First-principles data

Crystal & Space group & System & Method & Cubic forces at classical thermal displacements percent of harmonic & Four phonon percent of heat carrying phonons scattering & Tunnelling percent of conductivity \\
\hline
monoclinic CCPS & P2_1/c & temp. 600 K & r2SCAN+rVV10 & 23 & 24 & 10 \\
AgNiF6 & P21/c & at 600 K & r2SCAN+U & 29 & 14 & 18 \\
cubic Ag3NbS4 & P-43m & temp. 300 K & r2SCAN+rVV10 & 19 & 38 & 5 \\
SrMn2AsP & I4mm & at 600 K & DFT-r2SCAN & 28 & 24 & 8 \\
orthorhombic BaZnTe2O7 & Ama2 & temp. 600 K & DFT-r2SCAN & 20 & 17 & 29 \\
orthorhombic MnThSe3 & Cmcm & temp. 300 K & DFT-r2SCAN & 18 & 16 & 20 \\
laitakarite (Bi4Se3) & - & temp. 300 K & r2SCAN+rVV10 & 21 & 12 & 8 \\
orthorhombic BaZn2Si2O7 & Cmcm & temp. 600 K & DFT-r2SCAN & 21 & 20 & 31 \\
Tb3GaO6 & Cmc21 & at 600 K & DFT-r2SCAN & 23 & 10 & 18 \\
trigonal zinc sulfide & P3m1 & temp. 300 K & DFT-r2SCAN & 21 & 17 & 1 \\
monoclinic AgScSi2O6 & C2/c & temp. 300 K & DFT-r2SCAN & 14 & 17 & 16 \\
CuMnCr4S8 & F-43m & at 600 K & DFT-r2SCAN & 25 & 10 & 5 \\